Simulation summary

Q: What does HSEsol give for a sheet of Sb2SSe2 (space group R-3m) (layer number N = 1)?
A: The conduction band minimum below the vacuum level is 4.86 eV.

Q: What does hybrid DFT (HSE06) give for SrCuCo2F8(010) (space group Cmmm) (film thickness 3.6 Å)?
A: The conduction band minimum below the vacuum level is 5.39 eV.

Task: estimate the BEEF-vdW result for a sheet of PbBi2S4 (space group R-3m) (2 layers).
Answer: conduction band minimum below the vacuum level 5.51 eV

Q: What does TASK give for the (001) surface of Sr2Pb (space group Pnma) (20.2 Å film)?
A: The conduction band minimum below the vacuum level is 1.39 eV.

Q: What does DFT (LDA) give for K2Mg2Si2O7(10-10) (space group P-31m) (film thickness 8.8 Å)?
A: The conduction band minimum below the vacuum level is 0.43 eV.

Q: What does HSE12 give for FrAlPo2(001) (space group C2/c) (film thickness 12.3 Å)?
A: The conduction band minimum below the vacuum level is 2.67 eV.

Task: estimate the hybrid DFT (HSE06) result for SnGe5(010) (space group P21/m) (slab thickness 8.2 Å, H-passivated).
Answer: conduction band minimum below the vacuum level 3.26 eV

Q: What does optB88-vdW give for a sheet of Hf3Se4Te2 (space group C2/m) (layer number N = 1)?
A: The conduction band minimum below the vacuum level is 4.99 eV.

Experimentally, SiO2 (amorphous) has an electron affinity of 0.9 eV (300 K, approximate).
Task: estimate the WC result for a (101) slab of low cristobalite (SiO2) (film thickness 8.2 Å).
Answer: conduction band minimum below the vacuum level 2.83 eV

Q: What does DFT (LDA) give for ordered In0.25Al0.75As0.25Sb0.75(010) (space group Cm) (film thickness 6.5 Å)?
A: The conduction band minimum below the vacuum level is 4.93 eV.

Task: estimate the DFT (PBEsol) result for the (010) surface of ZrPdGe (space group P21/m) (3.9 Å film).
Answer: conduction band minimum below the vacuum level 4.39 eV

Q: What does DFT (LDA) give for CsAlSe2(001) (space group C2/c) (film thickness 11.1 Å)?
A: The conduction band minimum below the vacuum level is 2.92 eV.

Q: What does optPBE-vdW give for Ag2HgGeSe4(100) (space group I-42m) (film thickness 11.8 Å)?
A: The conduction band minimum below the vacuum level is 5.27 eV.

Task: estimate the HLE17 result for NaCuC2(110) (space group P4/mmm) (film thickness 15.8 Å).
Answer: conduction band minimum below the vacuum level 3.92 eV

Task: estimate the DFT (LDA) result for Rb2CdCl2Br2(100) (space group I4/mmm) (film thickness 10.4 Å).
Answer: conduction band minimum below the vacuum level 3.66 eV

Task: estimate the hybrid DFT (HSE06) result for KLaS2(11-20) (space group R-3m) (film thickness 6.4 Å).
Answer: conduction band minimum below the vacuum level 1.88 eV

Q: What does rMS-RPBEl give for the (11-20) surface of RbCrF6 (space group R-3) (11.3 Å film)?
A: The conduction band minimum below the vacuum level is 7.60 eV.

Task: estimate the SG4 result for the (100) surface of Mg2AuGaSe4 (space group I-42m) (14.8 Å film).
Answer: conduction band minimum below the vacuum level 4.72 eV

Task: estimate the r²SCAN+D3(BJ) result for a sheet of Mo2Se3Te (space group Pm) (1 layer) (remark: doubtful).
Answer: conduction band minimum below the vacuum level 5.25 eV

Task: estimate the r²SCAN+D3(BJ) result for a sheet of HfTeSe4.
Answer: conduction band minimum below the vacuum level 4.55 eV

Q: What does MGGAC give for CdSbSe2I(100) (space group C2/m) (film thickness 13.5 Å)?
A: The conduction band minimum below the vacuum level is 4.75 eV.

Q: What does DFT (LDA) give for a (001) film of CaMgF4 (with a thickness of about 8 Å, orientation given in the ordered crystal's own axes)?
A: The conduction band minimum below the vacuum level is 1.86 eV.

Task: estimate the hybrid DFT (HSE06) result for the (001) surface of MgS (space group P42/mnm) (10.2 Å film).
Answer: conduction band minimum below the vacuum level 2.58 eV

Task: estimate the DFT (PBEsol) result for a sheet of Bi2Sb2Se3Te3.
Answer: conduction band minimum below the vacuum level 4.92 eV

Task: estimate the DFT (PBEsol) result for MgH2OCl2(100) (space group Pnma) (film thickness 13.2 Å).
Answer: conduction band minimum below the vacuum level 2.32 eV

Q: What does TASK give for Ca2CdAsSb(100) (space group Cmc21) (film thickness 8.8 Å)?
A: The conduction band minimum below the vacuum level is 1.88 eV.

Experimentally, CdF2 (fluorite, Fm-3m) has an electron affinity of 4 eV (single crystal, photoemission yield).
Task: estimate the hybrid DFT (HSE06) result for CdF2(110) (space group P42/mnm) (film thickness 7.2 Å).
Answer: conduction band minimum below the vacuum level 4.85 eV

Task: estimate the BEEF-vdW result for Cu2HgGeS3Te(010) (space group Cm) (film thickness 11.9 Å).
Answer: conduction band minimum below the vacuum level 4.96 eV

Q: What does HSE03 give for InAlTe3(100) (space group P21/c) (film thickness 12.4 Å)?
A: The conduction band minimum below the vacuum level is 4.36 eV.

Task: estimate the DFT (PBEsol) result for ordered Hg0.5Zn0.5Se(110) (space group I-42d) (film thickness 8.3 Å).
Answer: conduction band minimum below the vacuum level 4.42 eV

Q: What does WC give for a sheet of GaAlSe3?
A: The conduction band minimum below the vacuum level is 4.35 eV.

In experiments on Al2O3 (phase not stated), the electron affinity is 1.35 eV.
Q: What does optB86b-vdW give for Al2O3(010) (space group C2/c) (film thickness 5.7 Å)?
A: The conduction band minimum below the vacuum level is 3.77 eV.